Relaxed structures from a DFT study of these cases:
- an O vacancy with added H near the interface of monoclinic HfO2(001) on amorphous SiO2
- an O vacancy near the interface of monoclinic HfO2(001) on amorphous SiO2

They can include metastable forms and reference structures, such as a clean host or a free molecule. Learned potentials proposed many of the starting structures, and made any amorphous part.

A periodic cell (HHf50O177Si39, charge +3), relaxed in r2SCAN:
267
Lattice="11.4649 0 0 0.1224 11.5557 0 0 0 26.6217" pbc="T T T"
O 0.512 4.124 0.009
O 2.952 8.615 0.021
O 10.322 1.89 0.144
O 1.135 6.819 0.179
O 6.317 4.193 0.318
O 0.704 9.434 0.425
O 7.283 0.355 0.513
O 9.68 5.382 0.547
Hf 3.454 6.702 0.945
O 5.35 6.943 0.911
Hf 10.26 9.128 1.147
Hf 5.537 0.04 1.244
Hf 0.65 2.215 1.169
Hf 7.908 4.518 1.302
Hf 8.991 0.773 1.401
Hf 6.839 8 1.536
O 1.458 0.457 1.612
Hf 4.969 3.381 1.55
Hf 0.178 5.592 1.592
Hf 2.504 10.099 1.555
O 3.614 4.814 1.725
O 8.344 2.683 1.887
O 5.997 9.768 1.984
O 10.791 7.409 2.052
O 7.814 6.236 2.42
O 10.2 10.797 2.418
O 5.593 1.564 2.537
O 0.955 3.758 2.487
O 3.326 8.436 2.555
O 8.671 8.728 2.618
O 10.867 1.736 2.694
O 1.812 6.281 2.74
O 4 11.072 2.692
O 6.427 4.072 2.889
O 8.056 0.512 3.241
O 3.564 2.833 3.198
O 10.361 5.131 3.196
O 1.275 9.789 3.154
O 5.968 7.62 3.473
Hf 0.252 0.045 3.692
Hf 2.666 4.608 3.72
Hf 9.53 7.014 3.71
Hf 7.24 2.336 3.832
Hf 4.921 9.335 3.793
Hf 1.825 7.943 4.147
Hf 8.694 10.301 4.15
Hf 3.996 1.103 4.159
Hf 10.935 3.387 4.186
Hf 6.375 5.778 4.214
O 1.991 0.758 4.425
O 4.381 5.375 4.456
O 6.705 10.023 4.519
O 8.964 3.01 4.554
O 11.286 7.564 4.562
O 10.611 10.6 5.025
O 5.916 1.345 5.115
O 1.375 3.651 5.087
O 8.29 5.969 5.107
O 3.7 8.254 5.151
O 11.214 1.5 5.325
O 9.013 8.43 5.339
O 4.421 10.746 5.341
O 6.7 3.796 5.43
O 2.113 6.11 5.384
O 3.631 2.097 5.934
O 10.567 4.429 5.938
O 1.414 9.035 5.858
O 8.331 11.349 5.916
O 6.001 6.632 6.052
Hf 1.625 1.752 6.349
Hf 8.556 4.079 6.415
Hf 3.97 6.365 6.408
Hf 10.914 8.632 6.366
Hf 6.324 10.979 6.361
Hf 9.953 0.443 6.758
Hf 5.394 2.776 6.797
Hf 0.83 5.093 6.833
Hf 7.758 7.371 6.838
Hf 3.156 9.668 6.779
O 6.788 9.147 7.126
O 2.206 11.469 7.057
O 9.045 2.269 7.173
O 4.439 4.559 7.16
O 11.397 6.892 7.25
O 10.937 10.289 7.632
O 6.267 1.052 7.705
O 1.699 3.362 7.716
O 8.635 5.668 7.779
O 4.056 7.962 7.765
O 4.827 10.524 7.94
O 0.151 1.298 7.96
O 7.073 3.63 8.036
O 2.498 5.92 8.04
O 9.404 8.204 8.022
O 8.872 0.087 8.523
O 2.036 9.294 8.492
O 4.325 2.442 8.564
O 11.197 4.717 8.618
O 6.719 7.038 8.686
Hf 1.139 11.121 8.916
Hf 7.964 1.88 8.97
Hf 3.375 4.222 9.023
Hf 5.714 8.813 8.985
Hf 10.275 6.53 9.114
Hf 4.748 0.604 9.341
Hf 0.202 2.909 9.421
Hf 9.426 9.832 9.398
Hf 7.144 5.219 9.504
Hf 2.54 7.563 9.499
O 2.753 0.252 9.687
O 7.438 9.537 9.748
O 9.69 2.431 9.905
O 5.141 4.883 9.898
O 0.583 7.086 9.944
O 11.312 10.142 10.209
O 6.642 0.85 10.292
O 2.075 3.189 10.317
O 9.025 5.379 10.417
O 4.486 7.741 10.403
O 5.183 10.241 10.532
O 0.51 1.002 10.568
O 7.386 3.299 10.584
O 2.884 5.617 10.662
O 9.742 7.936 10.717
O 4.361 1.626 11.099
O 2.163 8.839 11.114
O 9.02 10.968 11.146
O 11.301 3.873 11.279
O 6.76 6.112 11.531
Hf 2.356 1.21 11.576
Hf 7.11 10.47 11.642
Hf 9.262 3.617 11.652
Hf 4.75 5.908 11.691
Hf 0.16 8.247 11.742
Hf 6.177 2.196 11.857
Hf 3.914 9.462 11.936
Hf 10.802 11.548 11.871
Hf 1.602 4.597 12.079
Hf 8.441 7.028 12.442
O 7.58 8.767 12.392
O 3.068 11.132 12.36
O 5.051 3.855 12.546
O 1.508 6.879 12.604
O 11.042 9.831 12.714
O 9.687 1.661 12.831
O 7.266 0.662 12.913
O 2.585 2.889 12.875
O 4.056 7.688 13.014
O 7.657 3.064 13.101
O 9.394 4.943 13.124
O 5.5 10.502 13.105
O 0.757 0.654 13.174
O 10.512 7.079 13.188
O 3.321 5.382 13.316
O 4.823 1.582 13.634
Si 4.035 3.089 13.603
Si 2.758 6.881 13.634
Si 8.301 1.694 13.704
O 0.511 4.78 13.68
Si 10.632 5.596 13.972
Si 5.074 0.029 14.28
O 1.644 9.82 14.29
O 8.047 6.904 14.384
Si 0.889 11.293 14.507
O 10.829 11.024 15.048
O 3.9 3.468 15.122
O 2.346 7.404 15.105
O 3.961 11.011 15.102
O 8.251 1.644 15.322
O 6.186 0.215 15.419
O 8.984 9.085 15.487
O 10.464 5.439 15.566
Si 1.64 8.796 15.569
O 1.576 0.408 15.761
Si 8.215 7.668 15.787
O 11.548 8.633 15.953
Si 10.361 9.758 15.971
Si 6.93 1.351 16.282
O 6.768 7.901 16.447
Si 2.957 11.11 16.354
O 6.047 2.715 16.458
Si 4.652 3.556 16.543
O 2.469 9.592 16.727
O 4.8 5.14 16.812
O 9.011 6.897 16.998
Si 10.251 5.872 17.108
O 10.176 10.312 17.459
O 3.521 0.294 17.606
O 3.622 2.945 17.618
O 7.215 0.729 17.746
O 0.108 6.613 17.68
O 4.575 7.667 17.717
Si 6.089 8.261 17.855
Si 4.176 6.109 17.96
O 6.291 9.847 18.028
O 2.587 5.966 18.109
O 10.008 4.644 18.185
Si 3.168 1.647 18.441
O 1.584 1.618 18.721
Si 1.192 6.305 18.83
Si 7.058 11.049 18.786
Si 10.073 10.504 19.039
O 6.672 7.546 19.216
O 4.89 5.591 19.32
O 8.5 10.643 19.418
O 10.826 0.233 19.453
Si 10.704 4.269 19.628
O 0.648 5.064 19.715
Si 0.421 1.379 19.818
O 4.02 1.678 19.81
O 1.356 7.579 19.807
O 10.74 9.241 19.815
O 11.011 2.715 19.893
O 6.049 11.42 19.996
Si 6.118 6.298 20.081
O 7.306 5.244 20.344
Si 0.674 8.839 20.51
O 1.769 10.046 20.489
Si 4.829 0.707 20.803
O 9.76 4.659 20.889
O 1.195 0.959 21.22
Si 8.298 4.753 21.515
O 5.481 6.692 21.545
Si 2.176 11.175 21.572
O 3.79 11.397 21.588
O 5.694 1.53 21.89
O 5.216 4.067 22.098
O 0.371 8.553 22.094
O 7.729 3.346 22.159
Si 6.225 2.885 22.553
Si 5.007 5.586 22.619
O 8.313 5.86 22.717
O 3.499 5.694 23.147
O 1.724 10.607 23.073
Si 0.661 9.392 23.424
O 7.258 8.033 23.808
O 5.947 5.748 23.941
Si 7.397 6.426 23.908
O 10.766 9.943 24.099
O 6.089 2.616 24.189
O 1.465 4.661 24.225
O 9.815 0.798 24.403
O 4.132 0.871 24.384
O 5.594 10.008 24.42
O 8.158 10.404 24.404
O 10.675 3.298 24.492
Si 3.022 4.973 24.512
O 1.304 8.421 24.56
H 1.537 1.588 24.824
O 3.636 3.462 24.772
Si 7.076 9.275 24.801
O 10.734 5.882 24.879
Si 9.645 10.806 24.853
Si 4.737 2.33 25.012
Si 4.577 11.024 25.019
Si 0.129 4.528 25.059
Si 10.715 1.854 25.167
O 8.084 6.06 25.345
O 0.857 1.471 25.5
O 3.361 5.868 25.781
Si 9.572 6.391 25.868
Si 1.44 8.259 26.138
O 9.713 7.939 26.245
O 7.096 8.879 26.346
O 9.757 10.762 26.488
O 4.153 10.899 26.536
O 4.815 1.965 26.617

A periodic cell (HHf50O177Si39, charge +1), relaxed in r2SCAN:
267
Lattice="11.4649 0 0 0.1224 11.5557 0 0 0 26.6217" pbc="T T T"
O 2.85 8.511 -0.001
O 10.325 1.868 0.099
O 1.131 6.694 0.113
O 7.88 8.886 0.108
O 3.745 11.005 0.086
O 6.348 4.224 0.335
O 9.713 5.333 0.484
O 0.619 9.328 0.504
O 7.336 0.3 0.602
O 5.421 7.106 0.619
Hf 3.546 6.696 0.809
Hf 10.012 9.042 1.002
Hf 5.555 11.489 1.015
Hf 0.639 2.159 1.162
Hf 7.954 4.489 1.295
Hf 9.02 0.736 1.388
Hf 2.489 10.063 1.45
Hf 4.994 3.335 1.524
Hf 0.176 5.561 1.547
Hf 6.827 7.937 1.643
O 1.347 0.384 1.692
O 3.756 4.913 1.817
O 8.355 2.652 1.879
O 5.953 9.709 1.934
O 10.679 7.348 1.981
O 7.791 6.175 2.447
O 10.164 10.692 2.382
O 5.588 1.485 2.472
O 0.956 3.724 2.455
O 3.332 8.389 2.512
O 10.836 1.716 2.685
O 8.645 8.652 2.711
O 3.996 11.024 2.71
O 1.737 6.246 2.768
O 6.431 4.015 2.893
O 3.532 2.802 3.121
O 10.334 5.077 3.167
O 1.318 9.764 3.231
O 8.137 0.504 3.292
O 5.881 7.533 3.453
Hf 0.392 11.539 3.634
Hf 2.668 4.601 3.685
Hf 9.549 6.967 3.702
Hf 4.882 9.334 3.746
Hf 7.233 2.268 3.784
Hf 4.005 1.073 4.068
Hf 10.921 3.345 4.149
Hf 1.825 7.94 4.092
Hf 8.707 10.264 4.122
Hf 6.364 5.701 4.218
O 1.985 0.757 4.405
O 8.942 2.999 4.546
O 4.377 5.3 4.512
O 11.284 7.546 4.539
O 6.695 9.976 4.493
O 10.605 10.558 5.021
O 5.903 1.305 5.086
O 1.356 3.627 5.061
O 8.272 5.93 5.111
O 3.69 8.23 5.132
O 11.202 1.468 5.314
O 4.407 10.718 5.333
O 6.681 3.763 5.43
O 2.112 6.072 5.39
O 9.012 8.382 5.372
O 3.629 2.091 5.886
O 10.557 4.403 5.925
O 1.413 8.975 5.881
O 8.322 11.297 5.927
O 5.996 6.61 6.051
Hf 1.627 1.729 6.296
Hf 10.913 8.61 6.346
Hf 6.315 10.948 6.32
Hf 8.546 4.051 6.386
Hf 3.959 6.341 6.391
Hf 9.949 0.413 6.717
Hf 3.147 9.643 6.744
Hf 5.368 2.748 6.758
Hf 0.822 5.066 6.79
Hf 7.753 7.347 6.813
O 2.193 11.447 7.041
O 6.774 9.121 7.123
O 9.032 2.237 7.156
O 4.436 4.542 7.175
O 11.372 6.857 7.235
O 10.928 10.269 7.626
O 6.253 1.036 7.683
O 1.692 3.348 7.696
O 8.622 5.649 7.772
O 4.044 7.949 7.758
O 0.144 1.282 7.946
O 4.821 10.509 7.933
O 7.068 3.613 8.027
O 2.486 5.908 8.041
O 9.397 8.184 8.04
O 8.87 0.07 8.52
O 4.304 2.418 8.546
O 2.035 9.286 8.493
O 11.188 4.697 8.609
O 6.707 7.022 8.688
Hf 7.956 1.861 8.938
Hf 1.129 11.107 8.889
Hf 3.363 4.207 9.001
Hf 5.706 8.798 8.963
Hf 10.267 6.507 9.091
Hf 4.74 0.587 9.31
Hf 0.194 2.891 9.387
Hf 9.413 9.823 9.375
Hf 7.136 5.199 9.469
Hf 2.528 7.553 9.472
O 2.743 0.24 9.677
O 7.427 9.525 9.746
O 9.679 2.424 9.891
O 5.131 4.874 9.892
O 0.567 7.085 9.931
O 11.295 10.126 10.2
O 6.628 0.836 10.275
O 2.057 3.173 10.305
O 9.008 5.359 10.399
O 4.467 7.728 10.397
O 5.171 10.229 10.525
O 0.498 0.987 10.552
O 7.374 3.285 10.566
O 2.866 5.6 10.655
O 9.724 7.907 10.741
O 4.351 1.618 11.083
O 2.145 8.833 11.109
O 9.005 10.953 11.146
O 11.289 3.868 11.269
Hf 2.346 1.21 11.548
O 6.751 6.112 11.537
Hf 9.25 3.617 11.622
Hf 7.092 10.463 11.628
Hf 4.739 5.911 11.665
Hf 0.141 8.239 11.728
Hf 6.163 2.192 11.828
Hf 10.79 11.536 11.849
Hf 3.888 9.464 11.917
Hf 1.581 4.594 12.064
Hf 8.431 7.032 12.433
O 7.557 8.766 12.398
O 3.051 11.137 12.357
O 5.039 3.857 12.52
O 1.49 6.872 12.59
O 11.044 9.829 12.71
O 9.673 1.654 12.812
O 7.247 0.661 12.898
O 2.573 2.892 12.862
O 4.034 7.708 13.016
O 7.643 3.065 13.081
O 9.374 4.947 13.107
O 5.476 10.508 13.109
O 0.74 0.671 13.158
O 10.504 7.079 13.211
O 3.311 5.395 13.305
O 4.81 1.595 13.625
Si 4.025 3.101 13.578
Si 2.739 6.891 13.62
Si 8.287 1.695 13.677
O 0.494 4.782 13.681
Si 10.606 5.586 13.974
Si 5.055 0.045 14.272
O 1.628 9.849 14.29
O 8.059 6.94 14.399
Si 0.869 11.319 14.492
O 10.807 11.06 15.032
O 3.904 3.51 15.091
O 2.31 7.427 15.088
O 3.942 11.066 15.122
O 8.242 1.656 15.299
O 6.175 0.234 15.407
O 8.965 9.147 15.509
O 10.401 5.385 15.569
Si 1.622 8.825 15.564
O 1.541 0.435 15.757
Si 8.231 7.708 15.796
O 11.531 8.687 15.97
Si 10.347 9.817 15.985
Si 6.92 1.378 16.258
O 6.043 2.746 16.423
Si 2.924 11.148 16.362
Si 4.65 3.59 16.514
O 6.791 7.908 16.484
O 2.459 9.618 16.719
O 4.814 5.17 16.801
O 9.07 6.965 16.995
Si 10.265 5.887 17.102
O 10.182 10.395 17.467
O 3.443 0.337 17.634
O 3.606 2.98 17.569
O 0.188 6.574 17.569
O 7.201 0.78 17.731
O 4.588 7.697 17.717
Si 6.095 8.311 17.872
Si 4.213 6.133 17.968
O 6.301 9.9 18.003
O 2.631 5.962 18.145
O 9.988 4.753 18.27
Si 3.138 1.719 18.445
O 1.554 1.768 18.735
Si 1.22 6.379 18.791
Si 7.039 11.11 18.785
Si 10.072 10.628 19.047
O 4.958 5.627 19.311
O 6.653 7.646 19.263
O 10.781 0.402 19.42
O 8.491 10.729 19.415
O 1.378 7.746 19.622
Si 10.687 4.427 19.732
Si 0.396 1.519 19.844
O 4.032 1.778 19.78
O 0.628 5.236 19.772
O 10.763 9.394 19.843
O 11.007 2.871 19.982
O 6.002 11.47 19.967
Si 6.119 6.384 20.13
O 7.342 5.384 20.413
O 1.802 10.17 20.439
Si 0.729 8.946 20.457
Si 4.835 0.817 20.8
O 9.773 4.861 21.005
O 1.173 1.06 21.215
Si 8.303 4.972 21.645
O 5.428 6.765 21.567
Si 2.163 11.276 21.576
O 3.769 11.549 21.578
O 5.795 1.656 21.787
O 0.503 8.522 22.014
O 5.273 4.143 22.104
O 7.776 3.551 22.29
Si 6.276 2.966 22.591
Si 5.01 5.639 22.654
O 8.223 6.172 22.771
O 1.604 10.682 23.006
O 3.499 5.658 23.163
Si 0.675 9.374 23.372
O 10.706 9.86 23.929
O 5.927 5.823 23.982
Si 7.314 6.614 24.054
O 6.116 2.583 24.176
O 1.517 4.576 24.183
O 9.917 0.738 24.303
O 6.994 8.183 24.283
O 10.822 3.13 24.395
O 4.241 0.677 24.493
Si 3.075 4.811 24.481
O 8.192 10.413 24.494
O 1.238 8.418 24.553
O 3.671 3.3 24.658
O 10.694 5.647 24.724
Si 9.718 10.774 24.789
H 1.64 1.193 24.978
Si 4.757 2.13 24.961
Si 0.186 4.389 25.001
Si 4.186 10.594 24.977
Si 10.801 1.737 25.148
Si 7.204 9.428 25.305
O 8.116 6.127 25.387
O 0.902 1.318 25.592
O 5.858 10.27 25.698
O 3.421 5.648 25.794
Si 9.676 6.31 25.766
O 10.131 7.816 26.003
Si 1.308 8.197 26.138
O 9.917 10.776 26.412
O 4.872 1.963 26.608
O 0.533 4.038 26.59

A periodic cell (HHf50O177Si39, charge +1), relaxed in r2SCAN:
267
Lattice="11.4649 0 0 0.1224 11.5557 0 0 0 26.6217" pbc="T T T"
O 0.587 4.064 0.025
O 10.432 1.859 0.099
O 2.87 8.687 0.087
O 7.94 8.808 0.137
O 1.182 6.761 0.212
O 3.488 11.41 0.151
O 6.295 4.139 0.307
O 9.691 5.29 0.506
O 0.575 9.334 0.514
O 7.341 0.37 0.585
O 5.44 7.011 0.764
Hf 5.592 11.29 0.812
Hf 3.523 6.815 0.955
Hf 9.997 9.003 0.989
Hf 0.716 2.222 1.196
Hf 7.89 4.489 1.276
Hf 9.07 0.748 1.382
Hf 4.855 3.318 1.495
Hf 0.16 5.581 1.576
Hf 2.398 10.115 1.555
O 3.638 4.906 1.73
Hf 6.848 7.919 1.693
O 1.204 0.331 1.776
O 8.336 2.672 1.843
O 5.937 9.684 1.947
O 10.645 7.339 2.006
O 5.469 1.47 2.328
O 10.12 10.677 2.398
O 0.923 3.757 2.522
O 7.771 6.138 2.482
O 3.3 8.363 2.563
O 10.798 1.728 2.731
O 8.63 8.637 2.742
O 3.945 10.957 2.726
O 6.308 4.01 2.843
O 1.705 6.264 2.811
O 3.545 2.856 3.194
O 10.322 5.089 3.202
O 8.101 0.513 3.259
O 1.266 9.744 3.274
O 5.896 7.546 3.507
Hf 0.209 0.006 3.662
Hf 7.173 2.264 3.718
Hf 2.609 4.612 3.718
Hf 9.519 6.957 3.733
Hf 4.856 9.323 3.775
Hf 3.977 1.055 4.022
Hf 1.786 7.932 4.139
Hf 8.676 10.274 4.115
Hf 10.868 3.34 4.156
Hf 6.326 5.68 4.225
O 1.954 0.77 4.395
O 8.869 3.007 4.519
O 4.328 5.356 4.482
O 6.667 9.99 4.485
O 11.249 7.539 4.567
O 5.866 1.299 5.019
O 10.557 10.546 5.044
O 1.317 3.627 5.088
O 8.237 5.921 5.131
O 3.661 8.23 5.163
O 11.168 1.459 5.331
O 4.377 10.716 5.338
O 6.621 3.764 5.398
O 2.071 6.067 5.413
O 8.971 8.377 5.385
O 3.604 2.05 5.882
O 10.508 4.378 5.948
O 1.376 8.966 5.916
O 8.285 11.306 5.918
O 5.963 6.578 6.071
Hf 1.604 1.723 6.294
Hf 6.286 10.944 6.312
Hf 8.493 4.043 6.375
Hf 3.926 6.341 6.4
Hf 10.866 8.607 6.361
Hf 9.912 0.407 6.723
Hf 5.324 2.738 6.73
Hf 0.777 5.053 6.802
Hf 7.717 7.337 6.816
Hf 3.117 9.643 6.759
O 2.155 11.438 7.04
O 8.99 2.23 7.143
O 4.379 4.521 7.147
O 6.729 9.113 7.111
O 11.33 6.847 7.242
O 10.89 10.264 7.643
O 6.217 1.036 7.654
O 1.659 3.337 7.703
O 8.588 5.637 7.782
O 4.012 7.94 7.773
O 0.109 1.275 7.948
O 4.789 10.504 7.933
O 7.025 3.61 8.006
O 2.453 5.902 8.044
O 9.361 8.178 8.04
O 8.83 0.067 8.517
O 4.276 2.413 8.535
O 2.01 9.285 8.506
O 11.16 4.693 8.623
O 6.68 7.022 8.695
Hf 7.92 1.861 8.922
Hf 1.095 11.102 8.889
Hf 3.33 4.196 8.991
Hf 5.674 8.794 8.961
Hf 10.238 6.503 9.091
Hf 4.708 0.584 9.298
Hf 0.165 2.879 9.383
Hf 9.385 9.818 9.371
Hf 7.106 5.193 9.461
Hf 2.501 7.544 9.474
O 2.713 0.235 9.673
O 7.397 9.525 9.731
O 9.644 2.421 9.879
O 5.1 4.873 9.87
O 0.538 7.085 9.931
O 11.268 10.119 10.205
O 6.596 0.829 10.256
O 2.03 3.163 10.301
O 8.977 5.371 10.416
O 4.44 7.721 10.4
O 0.467 0.981 10.545
O 7.343 3.28 10.548
O 5.141 10.221 10.52
O 2.838 5.591 10.644
O 9.697 7.914 10.727
O 4.322 1.609 11.073
O 2.12 8.833 11.111
O 8.972 10.95 11.137
O 11.261 3.852 11.266
Hf 2.317 1.197 11.54
O 6.72 6.096 11.524
Hf 9.223 3.609 11.614
Hf 7.065 10.449 11.616
Hf 4.712 5.903 11.651
Hf 0.12 8.243 11.723
Hf 6.135 2.182 11.809
Hf 10.755 11.531 11.839
Hf 3.864 9.456 11.917
Hf 1.558 4.583 12.048
Hf 8.418 7.013 12.387
O 7.53 8.743 12.37
O 3.036 11.134 12.36
O 5.009 3.84 12.498
O 1.47 6.87 12.577
O 11 9.828 12.711
O 9.643 1.65 12.806
O 2.54 2.878 12.848
O 7.218 0.657 12.887
O 4.014 7.699 13.014
O 0.707 0.652 13.138
O 7.609 3.063 13.061
O 9.363 4.922 13.108
O 5.468 10.494 13.095
O 10.489 7.061 13.17
O 3.289 5.383 13.284
O 4.773 1.576 13.614
Si 3.996 3.084 13.554
Si 2.718 6.876 13.606
Si 8.253 1.696 13.664
O 0.483 4.773 13.67
Si 10.596 5.58 13.954
Si 5.034 0.028 14.256
O 1.598 9.816 14.262
O 8.079 6.918 14.357
Si 0.841 11.29 14.463
O 10.792 11.043 15.043
O 3.875 3.509 15.061
O 2.289 7.398 15.079
O 3.936 10.989 15.091
O 8.204 1.673 15.286
O 6.139 0.245 15.4
Si 1.587 8.792 15.538
O 8.938 9.14 15.506
O 10.419 5.409 15.555
O 1.54 0.417 15.701
Si 8.221 7.686 15.753
O 11.495 8.643 15.924
Si 10.33 9.789 15.979
Si 6.885 1.392 16.245
Si 2.901 11.108 16.312
O 5.991 2.747 16.428
O 6.755 7.868 16.385
Si 4.596 3.589 16.491
O 2.408 9.595 16.696
O 4.77 5.167 16.774
O 9.036 6.946 16.975
Si 10.256 5.896 17.087
O 3.519 2.978 17.518
O 10.202 10.335 17.479
O 3.419 0.32 17.567
O 0.154 6.61 17.592
O 4.563 7.728 17.635
O 7.193 0.801 17.717
Si 6.072 8.34 17.754
O 6.302 9.928 17.831
Si 4.199 6.167 17.92
O 2.621 6.004 18.122
O 10.003 4.729 18.228
Si 3.058 1.693 18.362
O 1.479 1.7 18.671
Si 7.014 11.086 18.709
Si 1.21 6.385 18.787
Si 10.045 10.584 19.053
O 6.657 7.735 19.159
O 4.982 5.697 19.256
O 10.721 0.374 19.441
O 8.448 10.68 19.368
O 3.945 1.733 19.694
Si 10.71 4.399 19.683
O 0.662 5.184 19.723
O 1.355 7.722 19.667
Si 0.363 1.476 19.829
O 10.746 9.377 19.884
O 5.918 11.367 19.866
O 10.997 2.844 19.964
Si 6.155 6.477 20.037
O 7.4 5.502 20.311
Si 0.719 8.936 20.494
O 1.807 10.15 20.46
Si 4.8 0.787 20.671
O 9.806 4.877 20.945
O 1.167 1.032 21.191
O 5.839 1.737 21.46
Si 8.334 5.048 21.546
O 5.494 6.868 21.481
O 3.664 0.02 21.579
Si 2.176 11.27 21.587
O 5.181 4.229 21.93
O 7.722 3.633 22.132
O 0.507 8.521 22.055
Si 6.218 3.041 22.299
Si 5.035 5.732 22.535
O 8.304 6.211 22.703
O 1.678 10.65 23.027
O 3.548 5.89 23.09
Si 0.713 9.373 23.411
O 5.974 2.513 23.834
O 6.006 5.79 23.836
Si 7.384 6.59 23.998
O 10.744 9.843 23.986
O 10.008 0.724 24.349
O 1.704 4.707 24.317
O 7.061 8.139 24.296
O 11.236 2.969 24.404
Si 3.193 5.253 24.539
O 8.212 10.391 24.53
O 1.315 8.434 24.59
O 3.472 1.46 24.678
O 10.722 5.491 24.743
Si 4.704 2.497 24.795
Si 9.738 10.771 24.816
O 4.109 3.96 24.96
Si 0.345 4.343 25.035
Si 11.036 1.599 25.194
O 8.155 6.02 25.317
Si 7.229 9.378 25.339
O 1.042 0.994 25.649
O 3.426 6.289 25.696
Si 9.704 6.218 25.753
O 5.897 10.136 25.815
O 10.154 7.724 26
Si 2.663 1.209 26.116
Si 1.369 8.246 26.184
O 5.361 1.912 26.269
H 6.332 2.023 26.292
O 9.9 10.774 26.444
